Computed values

| compound | space group | functional | result |
|---|---|---|---|
| Sr2La6Cu3IrO16 | C2/m | HSE06 | sizes of the largest moments within atomic spheres (Cu) 0.71 μB; sizes of the largest moments within atomic spheres (Ir) 0.52 μB; sizes of the largest moments within atomic spheres (O) 0.11 μB |
| MgPd2In3 | Cmcm | r2SCAN | reflectance (450 nm) 65 %; reflectance (550 nm) 64 %; reflectance (633 nm) 67 %; reflectance (650 nm) 68 % |